According to HSE06 ΔSCF, a Si atom (bonded to 3 O at 1.62 to 1.65 Å and 1 C at 1.83 Å; bonded to the added C; 3.2 Å into the amorphous SiO2 from the interface) at a Si dangling bond (backed by three O) with added CH3 (charge 0; 2.8 Å into the amorphous SiO2 from the interface) in a stack of Si(001)–SiO2 interface (remark: atoms' shifts narrowly missed their lab check; one small model of the interface; the frozen core made Si's shifts 12% too large in test molecules; includes this model's interface dipole) has a Si 2p CLS vs. the average BE inside defect-free Si of 3.02 eV.
According to HSE06 ΔSCF, a Si atom (bonded to 4 C at 1.88 to 1.90 Å; 4.2 Å from the defect's centre; 6.8 Å into the 4H-SiC from the other interface) at interstitial H (charge +1; 7.3 Å into the 4H-SiC from the interface) in a stack of N-incorporated SiO2 on 4H-SiC(11-20) (remark: atoms' shifts narrowly missed their lab check; one small model of the interface; the frozen core made Si's shifts 12% too large in test molecules) has a Si 2p XPS peak shift toward higher binding energy relative to the mean line inside defect-free 4H-SiC of 0.41 eV.
At the r²SCAN ΔSCF on HSE06 geometries level, a Si atom (bonded to 4 O at 1.60 to 1.65 Å; 3.5 Å from the defect's centre; 4.3 Å into the amorphous SiO2 from the other interface) at interstitial H (charge +1; 6.7 Å into the amorphous SiO2 from the interface) in a stack of amorphous SiO2 with a monoclinic HfO2(001) overlayer (remark: atoms' shifts narrowly missed their lab check; one small model of the interface; the frozen core made Si's shifts 12% too large in test molecules) shows a Si 2p BE shift (reference: mean peak position inside the amorphous SiO2, defect absent) of 0.78 eV.
According to r²SCAN ΔSCF on HSE06 geometries, a Si atom (bonded to 2 Si at 2.35 to 2.41 Å and 1 Ge at 2.40 Å; 2.1 Å from the defect's centre; 6.2 Å into the Si0.5Ge0.5 from the interface) at a Ge vacancy (charge -1; spin moment 1 μB; 4.9 Å into the Si0.5Ge0.5 from the interface) in a stack of pseudomorphic Si0.5Ge0.5 layer on the Si(001) substrate (remark: atoms' shifts narrowly missed their lab check; one small model of the interface; the mean of any spin-split line; includes a move of the unpaired electrons, which photoemission may not show; the frozen core made Si's shifts 12% too large in test molecules) has a XPS binding-energy shift of Si 2p from the same atom's defect-free value of -0.82 eV.
According to r²SCAN ΔSCF on HSE06 geometries, a Si atom (bonded to 3 O at 1.63 to 1.65 Å and 1 Si at 2.50 Å; 1.2 Å from the defect's centre; 3.8 Å into the amorphous SiO2 from the interface) at an O vacancy (charge 0; 2.9 Å into the amorphous SiO2 from the interface) in a stack of a-Al2O3 on a-SiO2 (remark: atoms' shifts narrowly missed their lab check; one small model of the interface; the frozen core made Si's shifts 12% too large in test molecules) has a XPS binding-energy shift of Si 2p from the same atom's defect-free value of -0.49 eV.
At the HSE06 ΔSCF level, a Si atom (bonded to 3 O at 1.61 to 1.65 Å and 1 Si at 2.58 Å; 1.4 Å from the defect's centre; 3.4 Å into the amorphous SiO2 from the interface) at an O vacancy (charge 0; 3.1 Å into the amorphous SiO2 from the interface) in a stack of a-ZrO2 on a-SiO2 (remark: atoms' shifts narrowly missed their lab check; one small model of the interface; the frozen core made Si's shifts 12% too large in test molecules) shows a XPS binding-energy shift of Si 2p from the same atom's defect-free value of -0.59 eV.
At the r²SCAN ΔSCF on HSE06 geometries level, a Si atom (bonded to 4 O at 1.58 to 1.78 Å; 2.6 Å from the defect's centre; 4.9 Å into the amorphous SiO2 from the interface) at an O vacancy (charge +2; 3.0 Å into the amorphous SiO2 from the interface) in a stack of orthorhombic-phase (100) Hf0.5Zr0.5O2 on top of a-SiO2 (remark: atoms' shifts narrowly missed their lab check; one small model of the interface; the alloy is an ordered stand-in; the frozen core made Si's shifts 12% too large in test molecules) shows a XPS binding-energy shift of Si 2p from the same atom's defect-free value of 2.10 eV.
According to PBEsol ΔSCF on r²SCAN geometries, a Si atom (bonded to 3 O at 1.61 to 1.71 Å and 1 Si at 2.46 Å; 1.5 Å from the defect's centre; 3.0 Å into the amorphous SiO2 from the electrode's outer plane) at an O vacancy (3.9 Å into the amorphous SiO2 from the electrode's outer plane) in a stack of amorphous SiO2 sandwiched between TiN(001) electrodes with 1.7 additional O atoms/nm² (remark: atoms' shifts narrowly missed their lab check; one small model of the interface; the frozen core made Si's shifts 12% too large in test molecules) has a XPS binding-energy shift of Si 2p from the same atom's defect-free value of -0.66 eV, an initial-state Si 2p binding energy shift relative to the same atom in the defect-free structure of -0.12 eV and a final-state contribution to the Si 2p core-level shift relative to the same atom without the defect of -0.54 eV.
At the r²SCAN ΔSCF on HSE06 geometries level, a Si atom (bonded to 1 Cl at 2.07 Å, 2 Si at 2.36 to 2.43 Å and 1 Ge at 2.41 Å; bonded to the added Cl; 0.5 Å into the Si0.75Ge0.25 from the Si0.75Ge0.25/SiO2 interface at the channel's upper face) at a Si dangling bond (backed by two Si and one Ge) with added Cl (charge 0; 0.5 Å into the amorphous SiO2 from the Si0.75Ge0.25/SiO2 interface at the channel's upper face) in a stack of HfO2/SiO2 gate stack on Si0.75Ge0.25(001) biaxially strained to Si (remark: atoms' shifts narrowly missed their lab check; one small model of the interface; the alloy is an ordered stand-in; the frozen core made Si's shifts 12% too large in test molecules) shows a XPS binding-energy shift of Si 2p from the same atom's defect-free value of 0.71 eV.
According to PBEsol ΔSCF on r²SCAN geometries, a pair made of a Si-on-N antisite defect and a Si-on-N antisite defect (Si_N–Si_N) in beta-trisilicon tetranitride (P63/m, #176) (charge -2, on the N site with 3 Si at 1.73 to 1.74 Å, atom: Si with 3 Si at 2.15 to 2.20 Å, part of the defect) (remark: such values missed their lab check; the frozen core may make Si's shifts 10 to 20% too large) has a Si 2p core-level shift relative to the perfect crystal of -5.22 eV.
At the PBEsol ΔSCF on HSE06 geometries level, a Si atom (bonded to 4 O at 1.60 to 1.63 Å; 4.6 Å into the amorphous SiO2 from the interface) in a stack of SiO2 on diamond(111) (remark: atoms' shifts narrowly missed their lab check; one small model of the interface; the frozen core made Si's shifts 12% too large in test molecules) shows a Si 2p CLS vs. mean BE inside a-SiO2 of 0.14 eV, an initial-state shift ΔE_B of the Si 2p level relative to its mean in the interior of the amorphous SiO2 of 0.14 eV and an electronic relaxation contribution to the Si 2p BE shift from the average over interior silicon atoms of the amorphous SiO2 of 0.00 eV.